Simulation summary

crystal, case, functional, remark, layer-projected weight of the conduction band minimum (CBM) on layer 1 from the bottom [%], layer-projected weight of the conduction band minimum (CBM) on layer 2 from the bottom [%], layer-projected weight of the conduction band minimum (CBM) on layer 3 from the bottom [%], layer-projected weight of the conduction band minimum (CBM) on layer 4 from the bottom [%]
a 4-layer stack of GaSe in AbbA BccB CbbC BccB stacking, "sites lettered from the bottom, anions in capitals", r²SCAN+rVV10, not checked against measurements, 20, 32, 30, 18
a 4-layer stack of MoSi2N4 in AbBcBbA CaAbAaC AbBcBbA BcCaCcB stacking, "sites lettered from the bottom, anions in capitals", r²SCAN+rVV10, not checked against measurements, 0.00, 0.00, 0.00, 100